Computed values

1. LaErS₃(100) in P2₁/m, #11, top layer S, then Er (out of ErS), S (out of ErS) and LaS: r2SCAN (remark: 4f levels left out) computed band gap at the surface 0.66 eV